Calculated properties

Within PET-MAD, by classical dynamics, KAcF₄ in P4/mmm, No. 123 (element: F, temperature: 800, vacancies: 2) (remark: the mean slope of a curved Arrhenius plot) is found to have an activation energy for F diffusion with 2% F vacancies from MD with a universal potential of 0.75 eV.